Computed values

IrBa₄O₇ in P1̄, (001) facet by the study of adsorption in HSE06 (starting from r2SCAN's structures) -> adsorption energy of H2O by HSE06 -0.68 eV
CuBi₂LaO₄Br₂ in I4̄m2, (001) facet, slab: large by the study of adsorption in HSE06 (starting from r2SCAN's structures) -> adsorption energy of H2O by HSE06 -0.47 eV, adsorption energy of NH3 by HSE06 -0.80 eV, adsorption energy of H2O less that of NH3 by HSE06 0.33 eV
Nb₂SrO₆ in Amm2, (100) facet, slab: large by the study of adsorption in HSE06 (starting from r2SCAN's structures) -> adsorption energy of H2O by HSE06 -1.39 eV, adsorption energy of NH3 by HSE06 -1.65 eV, adsorption energy of H2O less that of NH3 by HSE06 0.26 eV
Sc₂BaTe₄ in Pnma, (100) facet by the study of adsorption in HSE06 (starting from r2SCAN's structures) -> adsorption energy of H2O by HSE06 -0.86 eV
Ti₂PtZnLi₂O₈ in P2₁2₁2₁, (010) facet by the study of adsorption in HSE06 (starting from r2SCAN's structures) -> adsorption energy of H2O by HSE06 -1.16 eV, adsorption energy of NH3 by HSE06 -1.81 eV, adsorption energy of H2O less that of NH3 by HSE06 0.65 eV
AuMn₂LaTe₂O₁₂ in P1̄, (001) facet by the study of adsorption in HSE06 (starting from r2SCAN's structures) -> adsorption energy of H2O by HSE06 -1.08 eV, adsorption energy of NH3 by HSE06 -1.84 eV, adsorption energy of H2O less that of NH3 by HSE06 0.76 eV